Calculated properties

Formula	Case	Functional	Remark	Si-Si distance in the transition state (breaking bond) [Å]	Magnitude of the transition state's imaginary frequency (rigid slab) [cm-1]	Net Bader charge on the adsorbate in the transition state [e]	Zero-point correction to the forward barrier [eV]
reaction Si2Cl6* → 2 SiCl3* on Co/Si-terminated CoSi(100) precovered with 1.9 (Cp) per nm²	cell cross-section 1.56 nm^2	rev-vdW-DF2	the barrier may be far too high, as the path may not begin at the reactant's lowest pose	3.31	129	-0.99	-0.04